{"formula": "ZrRuN2(11-20) surface", "sg": "R-3m", "case": "5.0 Å film", "xc": "DFT-PBE", "work function [eV]": 4.0}
{"formula": "Hf5NbC2N4", "sg": "P-3m1", "xc": "DFT (LDA)", "density of states within about 0.4 eV of the Fermi level [states/eV per atom]": 0.288}